Calculated properties

Within HSE06 + SOC, a Ga0.75In0.25Sb/AlSb0.25As0.75 heterostructure, coherently strained to (001)-oriented GaAs0.25Sb0.75 is found to have a CBM of the second layer relative to the first layer of -0.0347 eV, a VBM of the first layer relative to the second layer of 0.920 eV, a calculated energy gap of the first layer of 0.460 eV and a calculated energy gap of the second layer of 1.35 eV. a CdTe/Zn0.25Mg0.75Se0.0625Te0.9375 heterostructure, coherently strained to (001)-oriented CdTe was studied in HSE06 + SOC, where its CBM of the second layer relative to the first layer equals 0.695 eV, its VBM of the first layer relative to the second layer equals 0.431 eV, its calculated energy gap of the first layer equals 1.27 eV and its calculated energy gap of the second layer equals 2.39 eV. a Ga0.8125Al0.1875As/In0.125Ga0.875As0.6875Sb0.3125 heterostructure, coherently strained to (001)-oriented GaAs was studied in HSE06 + SOC, where its CBM of the second layer relative to the first layer equals -0.158 eV, its VBM of the first layer relative to the second layer equals -0.631 eV, its calculated energy gap of the first layer equals 1.53 eV and its calculated energy gap of the second layer equals 0.745 eV. Within HSE06 + SOC, In0.25Ga0.75As/In0.6875Al0.1875Ga0.125P on In0.25Ga0.75As(001) is found to have a CBM of the second layer relative to the first layer of 0.459 eV, a VBM of the first layer relative to the second layer of 0.562 eV, a calculated energy gap of the first layer of 0.883 eV and a calculated energy gap of the second layer of 1.90 eV. a CdTe/Hg0.375Cd0.625Se0.5625Te0.4375 heterostructure, coherently strained to (001)-oriented CdTe was studied in HSE06 + SOC, where its CBM of the second layer relative to the first layer equals -0.841 eV, its VBM of the first layer relative to the second layer equals -0.0100 eV, its calculated energy gap of the first layer equals 1.27 eV and its calculated energy gap of the second layer equals 0.416 eV. Within HSE06 + SOC, a CdSe/Zn0.625Mg0.375Se0.375Te0.625 heterostructure, coherently strained to (001)-oriented Zn0.125Cd0.875Se is found to have a CBM of the second layer relative to the first layer of 1.14 eV, a VBM of the first layer relative to the second layer of -0.371 eV, a calculated energy gap of the first layer of 1.37 eV and a calculated energy gap of the second layer of 2.14 eV. Within HSE06 + SOC, a Cd0.875Zn0.125Se/Cd0.125Mg0.875Se0.8125Te0.1875 heterostructure, coherently strained to (001)-oriented Cd0.875Zn0.125Se is found to have a CBM of the second layer relative to the first layer of 0.998 eV, a VBM of the first layer relative to the second layer of 0.327 eV, a calculated energy gap of the first layer of 1.45 eV and a calculated energy gap of the second layer of 2.77 eV. a Ga0.5625In0.4375As/In0.25Al0.75As0.875Sb0.125 heterostructure, coherently strained to (001)-oriented In0.375Ga0.625As was studied in HSE06 + SOC, where its CBM of the second layer relative to the first layer equals 0.782 eV, its VBM of the first layer relative to the second layer equals 0.236 eV, its calculated energy gap of the first layer equals 0.723 eV and its calculated energy gap of the second layer equals 1.74 eV.